crystal & space group & case & method & remark & result \\
\hline
beta-ZrNiH & Cmcm & after r2SCAN structural relaxation, unit cell with a < c < b & LAK & - & product ρλ of resistivity and mean free path (constant mean free path, along a) 7.04 ×10⁻¹⁶ Ω m²; product ρλ of resistivity and mean free path (constant mean free path, along b) 33.1 ×10⁻¹⁶ Ω m²; product ρλ of resistivity and mean free path (constant mean free path, along c) 9.14 ×10⁻¹⁶ Ω m²; product ρλ of resistivity and mean free path (constant mean free path, from the conductivity's mean over directions) 10.6 ×10⁻¹⁶ Ω m² \\
clean (110) facet of W & - & (cyclopentadienyl)tris(dimethylamido)hafnium adsorbed on a full inhibitor layer of iodoethane (bound by EtI → C2H4* + I* + ½ H2; 2.7 per nm²), less one molecule per cell,, 1.48 nm² periodic slab model & optB88-vdW//r2SCAN+rVV10 & not checked against measurements; the inhibitors move aside, over an unknown barrier; the reference layer relaxed to a lower form & molecular adsorption energy (negative if bound) -1.20 eV \\
Na in place of Pb at the head-to-tail 90° domain wall on (101) in tetragonal PbTiO3 & - & charge -1, defect at (0, 0, 0) of the non-polar parent's cell, one defect per 89 Å² of wall & r2SCAN on r2SCAN+rVV10 geometries & not checked against measurements; the periodic cell distorts the wall's potential step; uncorrected for its images' field, which can attract the wall; a lower bound & highest overall climb for the wall to pass the defect (easier direction) 0.114 eV; highest overall climb for the wall to pass the defect (harder direction) 0.154 eV \\
rhombohedral YOF & R-3m & interstitial N & r2SCAN with HSE06 band edges & a lower state may be missing; the guest may have taken a host atom's site & zero phonon line (hole capture at charge -3) 3.60 eV; relaxation energy (hole capture at charge -3) 1.18 eV; mean phonon energy (hole capture at charge -3) 45 meV; lower bound on the Huang Rhys factor (hole capture at charge -3) 26.3; classical barrier to nonradiative capture (hole capture at charge -3) 1.23 eV; emission width at 300 K (hole capture at charge -3) 0.65 eV \\
amorphous 2:1:1 indium-gallium-zinc oxide & - & In atom (bonded to 5 O at 2.04 to 2.22 Å), defect-free, melt-quenched sample 2 & r2SCAN with semicore states & such values missed their lab check, which had only other elements; a learned potential made the glass & quadrupole coupling C_Q of ¹¹⁵In 301 MHz \\
one HCl molecule on free-standing monolayer h-BN with a triangular nine-atom hole (six B and three N) whose 9 rim atoms each carry one H & - & noncovalently adsorbed & r2SCAN+rVV10 & the molecule can also react with the sheet & distance of its centre of mass from the sheet's mid-plane 1.27 Å; lateral distance of its centre of mass from the defect's centre 1.06 Å; angle between the line from the molecule's Cl to its H and the normal that points away from the sheet 135 degrees; Bader charge of the molecule -0.09 e; shortest distance from the molecule's H to the sheet's N 1.70 Å; Cl-H bond length in the molecule 1.356 Å \\
substrate-free 1L 2H-WSe$_2$ with one Ru adatom & - & - & DFT-HSE06 & the same atoms are lower as another defect; not checked against measurements & binding energy of the free neutral atom to the sheet (positive if bound) 1.38 eV \\
reaction CoCp(CO)2* → Co(cyclo[CCHCHCHCH])(CO)2* + H* on Si-terminated CoSi2(111) & - & - & RPBE//rev-vdW-DF2 & this method puts whole depositions too far uphill & reaction energy (each species adsorbed separately) 0.11 eV \\